{"compound": "SnPb", "space_group": "Fm-3m", "system": "on the lattice of SnSb", "method": "DFT-PBE", "density of electronic states g(E) within roughly 0.2 eV on either side of the Fermi level [states/eV per atom]": 0.575, "G_VRH [GPa]": 10.85, "Young's modulus (Voigt–Reuss–Hill average) [GPa]": 30.45, "second-order elastic constant C11 [GPa]": 118.7, "second-order elastic constant C12 [GPa]": 19.76, "second-order elastic constant C44 [GPa]": 0.84}
{"compound": "epsilon-titanium dihydride", "space_group": "I4/mmm", "system": "-1.6% biaxial strain in the (001) plane", "method": "vdW-DF2", "density of electronic states g(E) within roughly 0.2 eV on either side of the Fermi level [states/eV per atom]": 0.649, "Fermi velocity averaged over the Fermi surface [10⁵ m/s]": 1.760, "strain energy E_s [meV/atom]": 0.610, "average in-plane stress (σ_xx + σ_yy)/2 (tensile > 0) [GPa]": 0.114}
{"compound": "LiPtF6", "space_group": "R-3", "method": "DFT-PBE", "density of electronic states g(E) within roughly 0.2 eV on either side of the Fermi level [states/eV per atom]": 0.978}
{"compound": "TiTa", "space_group": "Pm-3m", "method": "DFT-r2SCAN", "density of electronic states g(E) within roughly 0.2 eV on either side of the Fermi level [states/eV per atom]": 1.970, "Fermi velocity averaged over the Fermi surface [10⁵ m/s]": 3.768}
{"compound": "CsRb", "space_group": "P4/mmm", "system": "-3.6% biaxial strain in the (001) plane", "method": "SCAN", "remark": "doubtful: it relaxed to a cell whose proportions differ from the given one's by over 8%", "density of electronic states g(E) within roughly 0.2 eV on either side of the Fermi level [states/eV per atom]": 0.971, "Fermi velocity averaged over the Fermi surface [10⁵ m/s]": 5.171, "strain energy E_s [meV/atom]": 2.142, "average in-plane stress (σ_xx + σ_yy)/2 (tensile > 0) [GPa]": -0.028}
{"compound": "hexagonal close-packed titanium", "method": "revTPSS", "density of electronic states g(E) within roughly 0.2 eV on either side of the Fermi level [states/eV per atom]": 1.022, "Fermi velocity averaged over the Fermi surface [10⁵ m/s]": 2.853}
{"compound": "Ta2NbGe6", "space_group": "C222", "method": "DFT (LDA)", "density of electronic states g(E) within roughly 0.2 eV on either side of the Fermi level [states/eV per atom]": 0.379}
{"compound": "Al2Au", "space_group": "Fm-3m", "system": "on the lattice of Al2Cu", "method": "DFT-PBEsol", "density of electronic states g(E) within roughly 0.2 eV on either side of the Fermi level [states/eV per atom]": 0.280, "Fermi velocity averaged over the Fermi surface [10⁵ m/s]": 11.00, "G_VRH [GPa]": 45.21, "Young's modulus (Voigt–Reuss–Hill average) [GPa]": 126.5, "second-order elastic constant C11 [GPa]": 253.7, "second-order elastic constant C12 [GPa]": 187.7}
{"compound": "Sr2MoCrO6", "space_group": "P4/mmm", "method": "DFT-PBE", "remark": "not the ground state", "density of electronic states g(E) within roughly 0.2 eV on either side of the Fermi level [states/eV per atom]": 0.340, "spin polarization near E_F [%]": 31.03, "maximum local spin moment [Bohr magnetons]": 2.242}
{"compound": "CuO", "space_group": "P42/mmc", "system": "-1.5% biaxial strain in the (001) plane", "method": "DFT (LDA)", "density of electronic states g(E) within roughly 0.2 eV on either side of the Fermi level [states/eV per atom]": 0.556, "Fermi velocity averaged over the Fermi surface [10⁵ m/s]": 3.042, "strain energy E_s [meV/atom]": 3.298, "average in-plane stress (σ_xx + σ_yy)/2 (tensile > 0) [GPa]": -3.128}
{"compound": "MoNb2N3", "space_group": "P-3m1", "method": "DFT-PBE", "density of electronic states g(E) within roughly 0.2 eV on either side of the Fermi level [states/eV per atom]": 0.558}
{"compound": "δ-Al3Ni2", "space_group": "P-3m1", "system": "+0.8% uniaxial strain along [0001]", "method": "PW91", "density of electronic states g(E) within roughly 0.2 eV on either side of the Fermi level [states/eV per atom]": 0.266}